DFT results

| Formula | Symmetry | Functional | dip position in the reflection spectrum [nm] | Reflectivity at the bottom of the spectral dip [%] |
|---|---|---|---|---|
| lanthanum zinc oxide La2ZnO2 | I4/mmm, No. 139 | DFT-r2SCAN | 600 | 20 |
| intermetallic LaMgZn2 | Fm-3m, No. 225 | DFT-r2SCAN | 510 | 53 |
| Sr4Mg3Ag | P4/mmm | DFT-r2SCAN | 670 | 43 |
| intermetallic NbNi3Ga2 | P4/mmm, No. 123 | DFT-r2SCAN | 600 | 42 |
| La2BeSiN | P2_1/m, No. 11 | DFT-r2SCAN | 400 | 31 |
| intermetallic Tb4IrIn | F-43m, No. 216 | DFT-r2SCAN | 630 | 45 |
| La2NiPdZn4 | Amm2 | DFT-r2SCAN | 700 | 52 |
| intermetallic MgTi5Ir6 | Immm, No. 71 | DFT-r2SCAN | 690 | 53 |
| silver manganese sulfide AgMn4S8 | F-43m, No. 216 | DFT-r2SCAN | 540 | 34 |
| intermetallic SrMgZnGa2 | I-4m2, No. 119 | DFT-r2SCAN | 700 | 43 |
| Sr3Ga3Al | C2/m | DFT-r2SCAN | 580 | 49 |
| In12Bi3Sb | P4/mmm | r2SCAN+rVV10 | 480 | 78 |
| intermetallic CaAlSn | Pnma, No. 62 | DFT-r2SCAN | 560 | 51 |
| YbGaAl | P63/mmc | DFT-r2SCAN | 740 | 47 |
| intermetallic MgCu5Al2 | P4/mmm, No. 123 | DFT-r2SCAN | 620 | 37 |
| Ti4CoRh | P4/mmm | DFT-r2SCAN | 400 | 49 |